At the DFT-HSE06 level, lanthanum in place of silicon close to where SiO2 meets the polar surfaces of the 4H polytype of SiC (0.9 Å from the SiO2/4H-SiC(000-1) interface (C face, interface 2), on the SiC side, site bonded to 4 C) (remark: one site in one model; one charge is only metastable; includes a wider rearrangement of the stack; not converged with the cell's size) shows a trap energy E_T − E_V for the -1/-2 transition, with E_V of 4H-SiC of 3.57 eV, a -1/-2 charge-transition level with respect to the 4H-SiC CBM, positive below it of -0.43 eV, a trap energy E_T − E_V for the -1/-2 transition, with respect to the a-SiO2 valence band of 5.92 eV and a trap depth below the conduction band of amorphous SiO2, -1/-2 transition of 1.55 eV.
According to DFT-HSE06, a Si vacancy near the interface of Al2O3 on 4H-SiC(0001) (4.0 Å into the 4H-SiC from interface 2, the C face, (000-1), of 4H-SiC against Al2O3, at a site bonded to 4 C) (remark: one site in one model; a metastable level; the defect moves or rebonds away from this site; includes a wider rearrangement of the stack; involves a charge that breaks a bond of the interface's own; this method missed its lab check) has a trap energy E_T − E_V for the +1/0 transition, with E_V of 4H-SiC of 1.55 eV, a +1/0 charge-transition level with respect to the 4H-SiC CBM, positive below it of 1.59 eV, a trap energy E_T − E_V for the +1/0 transition, with respect to the a-Al2O3 valence band of 4.07 eV and a trap depth below the conduction band of amorphous Al2O3, +1/0 transition of 1.36 eV.